## wurtzite lithium fluoride
a switching path (energies and Berry phases in r2SCAN) results
intrinsic coercive field: 10.4 MV/cm

## MnTiO3 (R3c)
a switching path (energies and Berry phases in r2SCAN+rVV10) results
intrinsic coercive field: 11.0 MV/cm